{"formula": "gaseous CF3CF=CHF", "case": "name: (Z)-1,2,3,3,3-pentafluoropropene", "xc": "binary-encounter-Bethe (BEB) theory on Hartree-Fock orbitals with an ωB97M-V threshold", "remark": "not checked against measurements", "total electron ionization cross section at 12 eV [Å²]": 0.0884, "total electron ionization cross section at 15 eV [Å²]": 0.346, "total electron ionization cross section at 20 eV [Å²]": 0.943, "total electron ionization cross section at 30 eV [Å²]": 3.47, "total electron ionization cross section at 50 eV [Å²]": 6.76, "total electron ionization cross section at 70 eV [Å²]": 8.26}
{"formula": "α-quartz SiO2", "sg": "P3221", "case": "Zn on Si's site, charge -1, spin 1/2, about C2 symmetry, nucleus: Si with 4 O at 1.59 to 1.63 Å, 1.59 Å from the atom with the most spin, mean of 2 alike", "xc": "DD-PBE0 on HSE06 geometries", "net spin within the atom's Voronoi cell [electrons]": -0.001}
{"formula": "aqueous conversion of [Sn(H2O)5]²⁺ (roughly square pyramidal, singlet) to [Sn(H2O)6]²⁺ (pentagonal pyramidal, singlet)", "case": "water in the balanced reaction taken as liquid", "xc": "LC-ωPBE-D3(BJ)/SMD//B3LYP-D4 with no outer waters", "remark": "not checked against measurements", "standard free energy change ΔG° at 25 °C [kJ/mol]": 10.0}
{"formula": "the transition state of the gas-phase abstraction TaH3Cp2 + H → TaH2Cp2 + H2", "case": "doublet path", "xc": "ωB97X-D3(BJ)", "imaginary-mode wavenumber (magnitude) [cm-1]": 251, "Hirshfeld charge of the first reactant fragment [e]": 0.00, "total spin population on the atoms of the first reactant": 0.14}
{"formula": "an adlayer of atomic Ta on Si-terminated TaSi2(10-12)", "case": "1.53 nm² cell", "xc": "r2SCAN+rVV10//rev-vdW-DF2", "remark": "not checked against measurements", "integral formation energy per adsorbate at 0.7 nm⁻², Ta(s) reference [eV]": 0.87}
{"formula": "aluminum- and scandium-doped Pca2_1 Hf0.5Zr0.5O2 with the two dopants on 6.25% and 6.25% of the cation sites respectively and 3.12% of the O sites vacant for charge compensation", "case": "zero stress, single Hf14Zr14Al2Sc2O62 SQS, homogeneous polarization switching via the tetragonal phase", "xc": "HSE06 on r2SCAN+rVV10 geometries", "remark": "not checked against measurements; a more distorted form of the stress-free polar phase is lower; probably an upper bound", "ΔEsw (switching barrier) [meV per formula unit]": 46.1}
{"formula": "gas-phase dissociative ionization e⁻ + TiEt → Ti + C2H5⁺ + 2 e⁻", "xc": "B2GP-PLYP-D3(BJ)//ωB97X-D3(BJ)", "remark": "not checked against measurements; a ground state's spin is unsure", "thermodynamic threshold energy at 0 K [eV]": 9.83}
{"formula": "the gas-phase reaction ZnBr2 → ZnBr + Br", "xc": "a collision-limit estimate on PBE0-D3(BJ)", "remark": "not checked against measurements", "common logarithm of an upper bound on the high-pressure-limit rate constant in s⁻¹ at 200 °C": -23.5, "common logarithm of an upper bound on the high-pressure-limit rate constant in s⁻¹ at 300 °C": -16.4, "common logarithm of an upper bound on the high-pressure-limit rate constant in s⁻¹ at 400 °C": -11.5}
{"formula": "polar o-phase (Pca21) ZrO2 (001) layer between two grounded Ni-terminated NiSi2 (001) contacts", "case": "idealized single-domain stack with sharp interfaces, film of 8 cation planes, its in-plane lattice imposed on NiSi2 (CaF2 prototype), polarization taken as the change from cubic fluorite", "xc": "self-consistent HSE06 on r2SCAN+rVV10 geometries", "remark": "the same calculation in HSE06 missed its lab check; the electrode is strained by up to 5.8%; a hybrid is unreliable in the metal", "electron Schottky barrier height with polarization pointing away from the interface [eV]": 3.10, "electron Schottky barrier height with polarization pointing toward the interface [eV]": 3.02, "Schottky barrier for holes ΦBp (P away from the contact) [eV]": 2.42, "EF − EV at the interface that the polarisation points towards [eV]": 2.50}
{"formula": "cerium-doped tetragonal-phase ZrO2 (P42/nmc), doping level 12.5% of cation sites", "case": "in-plane cell vectors of the polar phase's (111) plane scaled by 0% biaxial strain, own orientation of lowest energy, one special quasi-random Zr28Ce4O64 cell", "xc": "r2SCAN+rVV10", "mean BEC of Ce [e]": 5.44, "mean BEC of Zr [e]": 5.51, "mean BEC of O [e]": -2.75}
{"formula": "Ta diffusion along the Σ5 (310)[001] symmetric tilt grain boundary in fcc Cu", "xc": "r2SCAN", "remark": "this method missed its lab check", "ΔE for moving the solute from its most stable bulk Cu site to the segregation site (negative = downhill) [eV]": -1.10}
{"formula": "shorted ferroelectric capacitor with P4mm BaTiO3(001) meeting the terminal Ni plane of NiAl(001) at both interfaces", "case": "monodomain ferroelectric of 17 cation planes with TiO2 terminations, CsCl-type NiAl epitaxially strained to it, atomically sharp interfaces, planes counted from the interface with negative bound polarization charge", "xc": "r2SCAN+rVV10", "remark": "not checked against measurements", "local density of states at the Fermi energy in cation plane 7 [per eV per cation]": 0.021, "local density of states at the Fermi energy in cation plane 8 [per eV per cation]": 0.00051, "local density of states at the Fermi energy in cation plane 9 [per eV per cation]": 0.059, "local density of states at the Fermi energy in cation plane 10 [per eV per cation]": 0.0013, "local density of states at the Fermi energy in cation plane 11 [per eV per cation]": 0.14, "local density of states at the Fermi energy in cation plane 12 [per eV per cation]": 0.0027}
{"formula": "CH2CCCHCHCHCO(ads) → CH2CCCHCHCH(ads) + CO(ads) on Rh(211)", "xc": "harmonic transition-state theory on r2SCAN+rVV10//rev-vdW-DF2", "remark": "the same calculation in rev-vdW-DF2 missed its lab check on barriers; the slab's lower magnetic state isn't used", "log10 k_fwd (s⁻¹) at 200 °C": 8.3, "log10 k_fwd (s⁻¹) at 300 °C": 9.2, "log10 k_fwd (s⁻¹) at 400 °C": 9.9, "log₁₀(k_−1/s⁻¹), reverse step, per site with θ = 1 for each reacting adsorbate, T = 300 °C": 0.4}
{"formula": "a-InGaZnO (In:Ga:Zn = 4:1:1)", "case": "Ga atom (bonded to 5 O; 3.41 Å from the defect) at an O vacancy (charge 0; the missing O was bonded to 2 In and 2 Ga; nearest metals Ga at 1.5 Å, Ga at 1.7 Å, In at 2.3 Å, In at 2.4 Å and Ga at 3.4 Å)", "xc": "HSE06 on r2SCAN geometries", "remark": "such values missed their lab check; a learned potential made the glass; the structure isn't a minimum in HSE06", "⁷¹Ga quadrupolar coupling constant C_Q [MHz]": 25.4}
{"formula": "diamond-cubic Ge", "case": "substitutional Pd atom", "xc": "HSE06", "remark": "a further charge may be stable; this method missed its lab check", "maximum stable charge state [e]": 0.00}
{"formula": "gas-phase reaction Ta(N(CH3)2)5 → Ta(CH3NCH2)(N(CH3)2)3 + HN(CH3)2", "xc": "ωB97M-V//PBE0-D3(BJ)", "remark": "not checked against measurements", "ΔH_rxn at 298 K [kJ/mol]": 100.6}
{"formula": "ligand substitution [Pd(H2O)4]²⁺ + NO3⁻ ⇄ [Pd(NO3)(H2O)3]⁺ + H2O in aqueous medium", "case": "ligand, in any protonation state: nitrate", "xc": "LC-ωPBE-D3(BJ)/SMD//B3LYP-D4 with no outer waters", "remark": "the same calculation in ωB97M-V/SMD missed its lab check; the method's mean absolute error on like measurements is 8.8 log units", "log10 K_assoc at T = 25 °C": 4.5}
{"formula": "surface site with coordination number 5 on α-AlF3(01-12)", "case": "reaction AlBr* + 2 F* → Al vacancy + AlF2Br(g) at a top Al atom (originally bonded to 5 F), 1.92 nm² surface cell", "xc": "ωB97M-V//r2SCAN+rVV10", "remark": "not checked against measurements; a state may be metastable", "energy change on desorption of the etch product [eV]": 4.68}
{"formula": "gas-phase fragmentation of C2F3Cl⁺ to Cl⁺ and neutral C2F3", "case": "parent molecule: chlorotrifluoroethylene", "xc": "ωB97M-V//ωB97X-D3(BJ)", "remark": "not checked against measurements", "dissociation energy D_0 [eV]": 7.70}
{"formula": "fluorinated α-phase Al2O3(0001) with 15.3 F per square nanometre", "case": "reaction Al* + 3 F* + NMe3(g) → Al vacancy + AlF3(NMe3)(g) at a top Al atom (originally bonded to 3 O and 3 F), 1.37 nm² surface cell", "xc": "RPBE//r2SCAN+rVV10", "remark": "not checked against measurements", "overall reaction energy, normalised to the number of atoms removed [eV]": 0.94}
{"formula": "bare ruthenium(0001)", "case": "reaction HfCp2Cl2 → Hf(C5H5)2Cl* + Cl* (HfCp2Cl2 = dichlorobis(cyclopentadienyl)hafnium) at a full inhibitor layer of acetylacetone (enol) (bound by Hacac → C5H7O2* + ½ H2; 2.5 per nm²), 1.57 nm² supercell", "xc": "optB88-vdW//r2SCAN+rVV10", "remark": "not checked against measurements; from a constrained structure, not a true saddle; the inhibitors move aside, over an unknown barrier; the top may be a constrained point on the way into the layer", "apparent activation energy relative to the separated reactants [eV]": -0.25, "ΔE‡ (from the adsorbed state) [eV]": 0.87, "change in transition-state energy on inhibition, inhibited minus uninhibited, most favourable site on each surface [eV]": 1.28}
{"formula": "reaction Ir(hfac)(CO)2* + O* → Ir(CO)2* + CF3C(O)2CHC(CF3)O* on Ir(111)", "case": "hfac: hexafluoroacetylacetonate", "xc": "harmonic transition-state theory on rev-vdW-DF2", "remark": "this method missed its lab check on barriers; only an estimate, as no saddle converged", "log10(kf/s⁻¹) at 200 °C, per site at unit coverages": -9.1, "log10(kf/s⁻¹) at 300 °C, per site at unit coverages": -4.9, "log10(kf/s⁻¹) at 400 °C, per site at unit coverages": -2.0, "log₁₀(k_−1/s⁻¹), reverse step, per site with θ = 1 for each reacting adsorbate, T = 300 °C": -2.7}
{"formula": "isolated neutral Be–Zr atom pair", "case": "most stable electronic state found, E = 0 for the dissociated atoms", "xc": "scalar-relativistic r2SCAN", "remark": "not checked against measurements", "interaction energy at a separation of 0.35 Å [eV]": 994.8, "interaction energy at a separation of 0.4 Å [eV]": 708.6, "interaction energy at a separation of 0.45 Å [eV]": 514.5, "interaction energy at a separation of 0.5 Å [eV]": 381.4, "interaction energy at a separation of 0.6 Å [eV]": 222.7}
{"formula": "the gas-phase ion-pair formation e⁻ + AlH2(SiH3) → AlH2⁺ + SiH3⁻ + e⁻", "xc": "r2SCAN-D4//ωB97X-D3(BJ)", "remark": "not checked against measurements", "thermodynamic threshold energy at 0 K [eV]": 8.75}
{"formula": "free-standing HfO2 slab (parent phase: monoclinic P21/c, orientation: (-111), cation layers: 5)", "case": "4 O replaced by 2 F apiece on each surface per 44 Å² cell", "xc": "r2SCAN+rVV10", "remark": "not checked against measurements", "mean bond length of F bound to 3 cations (inside the film) [Å]": 2.29, "mean Bader charge of F bound to 3 cations (inside the film) [e]": -0.79}
{"formula": "aqueous cleavage of the Sn-O bond of Sn(CH3)(OH)2-OSn(OH)2CH3 (a cluster model of a tin-oxo resist) by F⁻", "case": "3 additional explicit water molecules, 1 M etchant, pathway in which the metal first binds the incoming group", "xc": "PBE0-D3(BJ)/SMD//B3LYP-D4", "remark": "this method missed its lab check; the metal has fewer neighbors than in many solids, so may react far more easily than its film; the metal may hold too few waters; ωB97M-V's barriers on metals are below measured ones; forms with a further bridge, which can be much lower, were left out", "overall free-energy barrier ΔG‡ (25 °C, largest climb from the reactants or any earlier minimum) [kJ/mol]": 33.1, "log10 of the pseudo-first-order Eyring rate constant per bond in s⁻¹ at 25 °C and 1 mol/L etchant": 7.0}
{"formula": "antipolar orthorhombic Pbca ZrO2 with an yttrium cation fraction of 6.25% and a compensating oxygen-vacancy concentration of 1.56% of O sites", "case": "in-plane cell vectors of the polar phase's (111) plane scaled by -3% biaxial strain, own orientation of lowest energy, one special quasi-random Zr30Y2O63 cell", "xc": "r2SCAN+rVV10", "remark": "not checked against measurements", "shortest edge length of the pseudo-cubic unit cell [angstrom]": 4.998, "intermediate axis length of the pseudocubic unit cell [angstrom]": 5.059, "long-axis lattice parameter of the pseudocubic cell [angstrom]": 5.213}
{"formula": "gas-phase dissociative ionization e⁻ + GeCl3(NEtMe) → GeCl2(NEtMe)⁺ + Cl + 2 e⁻", "xc": "ωB97M-V//ωB97X-D3(BJ)", "remark": "not checked against measurements", "thermodynamic threshold energy at 0 K [eV]": 11.09}
{"formula": "O-vacancy defect in an a-Ga-Zn-O film composition of Ga:Zn = 1:5 (atomic)", "case": "model 3 (150 atoms/cell)", "xc": "r2SCAN + transition-state theory", "remark": "a learned potential made the glass; not checked against measurements", "log10 D_eff [cm²/s] (T = 100 °C, EF = CBM, trapping at q = 0)": -25.3, "log10 D_eff [cm²/s] (T = 200 °C, EF = CBM, trapping at q = 0)": -20.4, "log10 D_eff [cm²/s] (T = 300 °C, EF = CBM, trapping at q = 0)": -17.2, "log10 D_eff [cm²/s] (T = 400 °C, EF = CBM, trapping at q = 0)": -15.0}
{"formula": "dissociation of adsorbed MoOCl3 into adsorbed MoOCl2 and Cl on Mo(110)", "xc": "r2SCAN+rVV10//rev-vdW-DF2", "remark": "the same calculation in rev-vdW-DF2 missed its lab check; it probably has a faster way to split", "Ea from the adsorbed reactant [eV]": 0.24, "transition-state level on the energy profile, with the gas-phase reactant as zero [eV]": -5.58}
{"formula": "aqueous half-reaction [MoO3Cl]⁻ + H2O + e⁻ ⇌ [MoO2Cl(OH)2]²⁻", "xc": "ωB97M-V/C-PCM//B3LYP-D4 with no outer waters and a literature proton hydration energy", "remark": "the same calculation in ωB97M-V/SMD missed its lab check", "E° vs SHE [V]": -0.76}
{"formula": "Ti6Ge5", "sg": "Ibam", "case": "r²SCAN geometry, c < a < b setting", "xc": "r2SCAN", "average carrier speed at the Fermi level [×10⁵ m/s]": 1.87}